V₆PtNi (Pm-3, cubic)
functional: GGA-PBEsol
remark: doubtful
λ: 0.688
electron mean free path λ (300 K): 1.363 nm